First-principles data

| Formula | Symmetry | Case | Method | Remark | Result |
|---|---|---|---|---|---|
| rhombohedral O8Pb3Ta2 | No. 166 | on the lattice of Ba3Ta2O8 | PBEsol | - | lowest zone-centre optic mode frequency (negative when imaginary) -55.71 cm⁻¹ |
| 3R-S2Ta | - | -2% uniaxial strain along [0001] | r2SCAN+D3(BJ) | - | lowest zone-centre optic mode frequency (negative when imaginary) 234.3 cm⁻¹ |
| rhombohedral DySi6Y2 | No. 166 | - | PET-OMat-S (machine-learned potential) | - | lowest zone-centre optic mode frequency (negative when imaginary) 79.46 cm⁻¹ |
| rhombohedral ordered Mg0.4Cd0.6S | No. 166 | on the lattice of Mg2Pb3S5 | PET-OMat-S (machine-learned potential) | - | lowest zone-centre optic mode frequency (negative when imaginary) -87.55 cm⁻¹ |
| Rb2NaInF6 | I4/m | +1.2% biaxial strain in the (110) plane | PBEsol | doubtful: the cell may not be fully relaxed | lowest zone-centre optic mode frequency (negative when imaginary) 11.91 cm⁻¹ |
| Sc2HfNbGe2 | P-4m2 | on the lattice of Sc2TiNbGe2 | PBEsol | - | lowest zone-centre optic mode frequency (negative when imaginary) 121.5 cm⁻¹ |
| fluorite-type PtSn2 | No. 225 | - | rev-vdW-DF2 | - | lowest zone-centre optic mode frequency (negative when imaginary) 119.7 cm⁻¹ |
| tetragonal ordered LiGa0.5Al0.5Se2 | No. 121 | - | PBEsol | - | lowest zone-centre optic mode frequency (negative when imaginary) 76.71 cm⁻¹; one-third of the trace of the high-frequency dielectric tensor 5.615; n_avg (long-wavelength limit, mean over directions) 2.370 |
| monoclinic As2BaHfO8 | No. 12 | on the lattice of BaHfP2O8 | PBEsol | - | lowest zone-centre optic mode frequency (negative when imaginary) -66.68 cm⁻¹; one-third of the trace of the high-frequency dielectric tensor 3.366; n_avg (long-wavelength limit, mean over directions) 1.835 |
| Sn4PbSe5 | I4/m | at 4 GPa | PBEsol | - | lowest zone-centre optic mode frequency (negative when imaginary) 43.74 cm⁻¹ |
| tetragonal BiSbSc2Zr2 | No. 107 | on the lattice of Sc2Ti2BiSb | PBEsol | - | lowest zone-centre optic mode frequency (negative when imaginary) 76.21 cm⁻¹ |
| In3AlAs2Sb2 | Pmm2 | +3% uniaxial strain along [010], other dimensions held | GAM | - | lowest zone-centre optic mode frequency (negative when imaginary) 42.03 cm⁻¹ |
| hexagonal CuLaSb | No. 187 | on the lattice of LaPtSb | r2SCAN | - | lowest zone-centre optic mode frequency (negative when imaginary) 46.17 cm⁻¹ |
| monoclinic Cs2Mg2SnTe4 | No. 12 | - | r2SCAN | - | lowest zone-centre optic mode frequency (negative when imaginary) 18.07 cm⁻¹; one-third of the trace of the high-frequency dielectric tensor 6.156; n_avg (long-wavelength limit, mean over directions) 2.481 |
| rhombohedral AcH6Rh | No. 166 | -2% biaxial strain in the (0001) plane | PBEsol | - | lowest zone-centre optic mode frequency (negative when imaginary) 92.68 cm⁻¹ |
| TaPt | P4/mmm | - | PBEsol | - | lowest zone-centre optic mode frequency (negative when imaginary) 118.9 cm⁻¹; phonon-limited basal-plane resistivity at 300 K 9.842 μΩ cm; ρ_ph(300 K) along c 9.990 μΩ cm; electron-phonon interaction constant lambda 0.337; electron mean free path λ (300 K) 9.532 nm |
| trigonal CTaV | No. 157 | - | PBEsol | - | lowest zone-centre optic mode frequency (negative when imaginary) 128.6 cm⁻¹; phonon-limited basal-plane resistivity at 300 K 36.64 μΩ cm; ρ_ph(300 K) along c 27.93 μΩ cm; electron-phonon interaction constant lambda 0.255; electron mean free path λ (300 K) 6.056 nm |
| rhombohedral Be6CdS7 | No. 160 | - | PET-MAD-S 1.6+D3(BJ) (machine-learned potential) | - | lowest zone-centre optic mode frequency (negative when imaginary) 43.26 cm⁻¹ |
| Ga3BP4 | R3m | - | GFN1-xTB (tight binding) | - | lowest zone-centre optic mode frequency (negative when imaginary) 59.84 cm⁻¹ |
| trigonal Cd3Mg3Se5Te | No. 156 | - | HSE06 | - | lowest zone-centre optic mode frequency (negative when imaginary) 23.65 cm⁻¹ |
| KScTe2 | P63/mmc | on the lattice of RbScTe2 | LDA | - | lowest zone-centre optic mode frequency (negative when imaginary) 28.61 cm⁻¹ |
| tetragonal CoFe2Ge | No. 123 | +1% biaxial strain in the (100) plane | PBEsol | - | lowest zone-centre optic mode frequency (negative when imaginary) 150.8 cm⁻¹ |
| trigonal Co2P2Zr | No. 164 | +3% uniaxial strain along [11-20], other dimensions held | MACE-MPA-0 (machine-learned potential) | - | lowest zone-centre optic mode frequency (negative when imaginary) 131.7 cm⁻¹ |
| Hf4N3O | Cmmm | - | MACE-MPA-0 (machine-learned potential) | - | lowest zone-centre optic mode frequency (negative when imaginary) 77.21 cm⁻¹ |